KLaZr$_{2}$O$_{6}$ in I-42m, +1.2% equibiaxial strain in (001) | PBEsol | directional harmonic mean hole mass ⟨1/m$_{h}$*⟩⁻¹ 1.306 mₑ | E$_{strained}$ − E$_{unstrained}$ 3.282 meV atom⁻¹ | mean in-plane normal stress in the tension-positive convention 3.348 GPa
CsCl-type LiAg, -1% axial strain in the [110] direction | vdW-DF-C09 | electronic density of states near the Fermi level (within about 0.2 eV) 0.288 states/eV per atom | E$_{strained}$ − E$_{unstrained}$ 0.395 meV atom⁻¹ | axial stress under uniaxial loading (tensile positive) -0.576 GPa
WMo$_{2}$ in Fmmm, +1.5% axial strain in the [001] direction | PBEsol | volume per atom 16 A^3/atom
Zr$_{2}$InS$_{3}$ in P-3m1 | LDA | electronic density of states near the Fermi level (within about 0.2 eV) 0.486 states/eV per atom
HfWO5 in Pmn21, -2.4% uniaxial strain along [100] | PBE | longest center-to-vertex distance in the W coordination polyhedron 2.174 Å | mean transverse strain ε$_{trans}$ 0.716 %
In$_{3}$AlP$_{3}$Sb in Amm2 | LDA (remark: doubtful: the gap is so narrow that the bands may be inverted) | directional harmonic mean hole mass ⟨1/m$_{h}$*⟩⁻¹ 0.108 mₑ
CaHfNi4Si4 in C2/m, +1% uniaxial strain along [100] | PBEsol | electronic density of states near the Fermi level (within about 0.2 eV) 0.630 states/eV per atom | E$_{strained}$ − E$_{unstrained}$ 0.722 meV atom⁻¹ | axial stress under uniaxial loading (tensile positive) 1.690 GPa
SnGeO$_{4}$, two-dimensional crystal, uniaxial ε = +0.8% along the shortest lattice translation | PBE | valence band maximum below the vacuum level 8.3 eV
AlVO$_{4}$ in I-4m2, +0.5% equibiaxial strain in (100) | PBE | volume per atom 10 A^3/atom
Cs2FeCdC6N6 in Fm-3m, +2.4% biaxial strain in the (001) plane, other dimensions held | SevenNet-0 (machine-learned potential) | E$_{strained}$ − E$_{unstrained}$ 6.453 meV atom⁻¹ | mean in-plane normal stress in the tension-positive convention 1.999 GPa
Fe5CoB6 in Amm2, +3.6% biaxial strain in the (100) plane | PBE | net magnetic moment μ 0.7 μ_B/atom
Hg$_{2}$Sn$_{2}$SeTe$_{3}$ in P4/mmm, at the lattice parameters of Pb$_{2}$Sn$_{2}$SeTe$_{3}$ | WC | electronic density of states near the Fermi level (within about 0.2 eV) 0.346 states/eV per atom
LiMn$_{3}$Ni$_{4}$O$_{12}$ in Im-3 | PBE+U | heat of formation -1.3 eV/atom
CdZnAl$_{4}$O$_{8}$ in F-43m | PBE0@PBE | theoretical minimum direct band gap 5.491 eV
2H-GaP, -1.5% equibiaxial strain in (0001) | PBE | static relative permittivity 12 [lab value: unstrained GaP (phase not stated): static permittivity = 10.86 (75.7 K, low-frequency capacitance)]
InAl$_{2}$N$_{3}$ in P-3m1 | HSE06 | theoretical band-gap energy 2.6 eV